Formula & Space group & Case & Method & Remark & Result & lab value \\
\hline
BaCrOF4 & Fdd2 & - & r2SCAN & - & magnetization M 0.29 Bohr magnetons per atom & - \\
Ge2C & Imm2 & - & PBE & - & theoretical bandgap energy 0.00 eV & - \\
Ba2ZrTiO6 & P4/mmm & +3% uniaxial strain along [001] & LDA & doubtful & effective mass of electrons 0.66 m₀ & - \\
TiO2 & P6_3/mmc & - & LDA & - & effective mass of electrons 0.94 m₀ & TiO2 (anatase, I41/amd): electron mass = 1 m_e (smallest effective mass, slightly oxygen-deficient) \\
Ca4Cr7O16 & Fmm2 & - & r2SCAN & - & largest local magnetic moment (spin contribution) 2.740 μ_B & - \\
Li4NbO4 & I4/m & [100] axis strained uniaxially by +1.5% & PBEsol & - & strain energy 0.483 meV per atom; σ (uniaxial, tension positive) 1.188 GPa & - \\
Hf3GeO8 & C2/m & - & MS2 & - & directional harmonic mean hole mass ⟨1/mh*⟩⁻¹ 1.953 m₀ & - \\
LaS2 & P4/nmm & lattice parameters set to ErS2 values & PBEsol & - & density of electronic states g(E) within roughly 0.2 eV on either side of the Fermi level 0.166 states/eV per atom & - \\
NiPt & Pm-3m & - & PBE & - & volume 13.3 Å^3/atom & - \\
EuPbS2 & R-3m & - & SevenNet-0 (machine-learned potential) & - & isotropic shear modulus μ (Hill approximation) 24.51 GPa; modulus of elasticity (Hill average) 62.95 GPa; C11 79.53 GPa; C12 26.96 GPa; C13 38.32 GPa; C33 71.60 GPa & - \\
GeSSe & C2/m & - & PET-MAD-S 1.6+D3(BJ) (machine-learned potential) & - & softest optical mode frequency at q = 0 (negative if unstable) 93.40 1/cm & - \\
ordered Ga0.4Al0.6Sb & Cm & -4.5% equibiaxial strain in (001) & PBE & - & length of lattice vector a 13.94 Å; unit-cell edge length b 4.210 Å; cell parameter along the c axis 10.86 Å; D_calc 4.835 g/cm3; average nearest-neighbor distance ⟨dNN⟩ 2.628 Å; smallest first-neighbour distance of antimony 2.621 Å & - \\
1T-CrS2 & - & - & LDA & - & density of electronic states g(E) within roughly 0.2 eV on either side of the Fermi level 0.744 states/eV per atom; average Fermi velocity 2.419 10⁵ m/s; spin polarization near the Fermi level 82.97 %; largest local magnetic moment (spin contribution) 2.057 μ_B & - \\
MgSnTe2 & P4/mmm & - & MACE-MPA-0 (machine-learned potential) & - & volume 30.0 Å^3/atom & - \\
WC & P6_3mc & - & rev-vdW-DF2 & - & density of electronic states g(E) within roughly 0.2 eV on either side of the Fermi level 0.236 states/eV per atom; average Fermi velocity 3.422 10⁵ m/s; isotropic shear modulus μ (Hill approximation) 64.89 GPa; modulus of elasticity (Hill average) 180.4 GPa; C11 345.8 GPa; C12 188.4 GPa & WC (P-6m2): shear modulus = 270 GPa (298 K), Young's modulus = 720 GPa (298 K) \\
PbSi & Pm-3m & - & r2SCAN & - & theoretical bandgap energy 0.00 eV & - \\